Within MACE-MPA-0 (machine-learned potential), Y₆Fe₃Cu [P-3] is found to have a B_0 of 54 GPa.
Within HSE06 hybrid DFT, a sheet of Si2AsP is found to have a calculated E_g of 2.50 eV.
Within PET-OMat-S (machine-learned potential), Mg₄SiGe₃N₈ [P1] is found to have a volume per atom of 11.8 Å³/atom.
the (10-11) trigonal Te surface (11.6-Å-thick slab) was studied in PET-OMat-S (machine-learned potential), where its specific surface energy equals 0.23 J m-2.
WMoN₂ [P6₃/mmc] was studied in PET-OMat-S (machine-learned potential), where its C44 equals 208.1 GPa.
Within DFT (PBEsol), the (010) ZnSnAsP surface [Cc] (8.1-Å-thick slab) is found to have a calculated E_g of 0.53 eV.
Within r2SCAN meta-GGA, the neutral Cd vacancy in Mg₂CdZnO₄ [P3m1] (periodic cell with 32 atoms) is found to have a total spin moment per cell of 2 Bohr magnetons and a max. atomic spin moment m_s of 0.468 Bohr magnetons.
Within rVV10, a two-dimensional crystal of WMoTe₄ [Cm] (number of layers: 3) is found to have a cleaving energy of 0.46 J m-2.